{"compound": "zinc telluride (ZnTe)", "space_group": "P3m1, No. 156", "method": "RS-DDH", "calculated band-gap energy [eV]": 2.07, "experimental value": "ZnTe (cubic, F-43m): band gap = 2.26 eV (300 K)"}
{"compound": "LiSn", "space_group": "P2/m, No. 10", "method": "HSE", "calculated band-gap energy [eV]": 0.00, "experimental value": "band gap = 0 eV (metallic, no gap)"}